Simulation summary

When the (100) face of Cu₂Sr₂Zn (Immm) (film thickness 8.5 Å) is calculated with DFT-LDA, the vacuum work function is 2.81 eV.
We ran HISS on N(C) (next to 1 Nb and 5 Ti) in C₄Nb₂Ti₃ (C2/m) (1 of 12 replaced) and found that its density of electronic states g(E) within roughly 0.4 eV on either side of the Fermi level is 0.274 states/eV per atom.
We ran HSE06 hybrid DFT on a neutral Ge vacancy in LaFeRuGe2 (I-4m2) (25-atom cell, from the pure elements) (remark: doubtful: it includes the strain energy of another functional's geometry) and found that its formation enthalpy is -2.50 eV.
When the (100) face of Au₂GaLaSi (P4/nmm) (film thickness 8.7 Å) is calculated with DFT (PBEsol), the theoretical electronic band gap is 0.00 eV.
When Rb4SSe (P4/mmm) is calculated with r²SCAN+D3(BJ), the electron band mass is 0.34 m_e.
When Cs(Ba) in BaCdO₇P₂ (P-1) (1 of 4 replaced) is calculated with r2SCAN meta-GGA, the net spin magnetic moment per cell is 1 μB and the largest atomic spin magnetic moment is 0.188 μB.
We ran r²SCAN+SOC on HSnTi₃ (Pm-3m) and found that its density of electronic states g(E) within roughly 0.4 eV on either side of the Fermi level is 0.945 states/eV per atom.
We ran DFT (PBEsol) on Oᵢ⁰ in hexagonal LaO₄P (36 atoms per supercell, pure elements as reference) and found that its formation enthalpy is 1.70 eV.
We ran r2SCAN meta-GGA on the (001) face of CoO₄V (C2/m) (film thickness 5.9 Å) and found that its vacuum work function is 5.98 eV.
When Br₄Cl₂MnTl₂ (I4/mmm) is calculated with HSE06 hybrid DFT, the theoretical electronic band gap is 0.72 eV.
When the (11-20) face of Ag₂BaCaZn₂ (P-3m1) (film thickness 9.3 Å) is calculated with r²SCAN+SOC, the density of electronic states g(E) within roughly 0.2 eV on either side of the Fermi level is 0.582 states/eV per atom.
We ran HSE06 hybrid DFT on V(Se)⁰ (site 2 of 3) in Ge₃La₈Se₅ (R-3m) (32 atoms per supercell, pure elements as reference) (remark: doubtful: it includes the strain energy of another functional's geometry) and found that its formation enthalpy is 5.16 eV.
When an atomically thin sheet of GeSnTe₂ (Pmc2₁) (N = 2 layers) is calculated with HSE06 hybrid DFT (remark: doubtful: the cells may differ in a second way, such as a distortion that only some of them made, so their differences needn't come from the stated change), the electron affinity is 3.17 eV.
We ran PBEsol+D3 on H₆Li₂O₃S (Amm2) (remark: doubtful: it includes the strain energy of another functional's geometry) and found that its E_mix (ref. LiH₃O₂ and LiH₃S₂, both C2/m) is 4.098 meV/atom.
We ran r2SCAN meta-GGA on the (110) face of GaOSc₃ (Cmcm) (film thickness 6.4 Å) and found that its mean nearest-neighbour distance is 2.266 Å, its geometric slab thickness excluding atomic radii is 5.346 Å and its shortest interatomic distance d_min is 2.084 Å.
We ran PET-OMat-S (machine-learned potential) on the (100) face of Co₂NiPt (I4/mmm) (film thickness 7.2 Å) and found that its γ_surf is 2.32 J/m2.